DFT results

We ran r2SCAN+rVV10 on the reaction B-N + NH3 → B-NH2 + H-N of one molecule with one B-N bond in amorphous SiBCN with 8% H (modelled as Si28B24N54C8H10) (at one 1.44 Å bond picked as typical, with the attacked B bonded to 2 N and 1 C, and the leaving N to 2 B and 1 Si at angles of 98° and 129° to the bond, with the molecule beside it, before it reacts) (remark: the glass is a bond-switching model) and found that its distance of the departing nitrogen atom from the attacked boron atom is 1.53 angstrom, its distance between the attacked B and the N of the molecule is 1.58 angstrom, its interatomic distance between the reacting molecule's N and the migrating H is 1.02 angstrom and its interatomic distance between the departing N and the migrating H is 2.43 angstrom.
When the reaction B-N + NH3 → B-NH2 + H-N of one molecule with one B-N bond in amorphous sp²-bonded BN (at one 1.48 Å bond picked for a low transition state, with the attacked B bonded to 3 N, and the leaving N to 3 B at angles of 102° and 143° to the bond, at the transition state) is calculated with r2SCAN+rVV10 (remark: the glass is a bond-switching model; the highest of 2 saddles), the distance of the departing nitrogen atom from the attacked boron atom is 2.00 angstrom, the distance between the attacked B and the N of the molecule is 1.58 angstrom, the interatomic distance between the reacting molecule's N and the migrating H is 1.02 angstrom and the interatomic distance between the departing N and the migrating H is 2.74 angstrom.